Compound, Symmetry, System, Theory, Remark, Result
L21 GaRu2Mn, -, "(110) face, 4.2 Å film", r²SCAN, not the ground state; doubtful, mean distance to the nearest neighbour 2.595 Å; distance between the film's outermost nuclei 2.702 Å; shortest distance between two atoms 2.594 Å
InAuPd2, No. 123, "neutral Au vacancy (V_Au), 32-atom cell, from the pure elements", HSE06, doubtful: it includes the strain energy of another functional's geometry, formation energy 1.32 eV
Cr2GaC MAX phase, P63/mmc, "Na substituting for Cr, 1 in 16", PBEsol, doubtful, density of states within about 0.4 eV of the Fermi level 0.797 states/eV per atom; spin polarisation near the Fermi level 6.75 %; net spin moment of the cell 2.219 μB; largest spin moment on one atom 0.539 μB
Sr2CaGa2Ge2, Immm, "(010) surface, 9.2 Å film", r²SCAN, -, surface energy 0.94 J/m²